Computed values

Crystal; Theory; Remark; Standard reduction potential vs SHE [V]
aqueous one-electron couple [WOCl(OH)3(H2O)]⁻ + e⁻ ⇌ [WCl(OH)5]²⁻; ωB97M-V/SMD//B3LYP-D4 with no outer waters and a literature proton hydration energy; "this method missed its lab check; the method's mean absolute error on like measurements is 0.49 V"; -1.39
the aqueous half-reaction [WO2F4]²⁻ + e⁻ ⇌ [WO2F4]³⁻; r2SCAN-D4/SMD//B3LYP-D4 with 12 explicit outer waters; the method's mean absolute error on like measurements is 0.30 V; -1.47
electrode reaction [VO2F3]²⁻ + H⁺ + e⁻ = [VOF3(OH)]²⁻ (aq); r2SCAN-D4/SMD//B3LYP-D4 with no outer waters; "the same calculation in ωB97M-V/SMD missed its lab check; the method's mean absolute error on like measurements is 0.26 V"; 0.18
the aqueous half-reaction [TiF2(OH)2(H2O)2] + e⁻ ⇌ [TiF2(OH)2(H2O)2]⁻; ωB97M-V/SMD//B3LYP-D4 with 12 explicit outer waters; the method's mean absolute error on like measurements is 0.19 V; -0.47
electrode reaction [VOF5]²⁻ + H⁺ + e⁻ = [VF5(OH)]²⁻ (aq); ωB97M-V/C-PCM//B3LYP-D4 with no outer waters; the same calculation in ωB97M-V/SMD missed its lab check; 1.05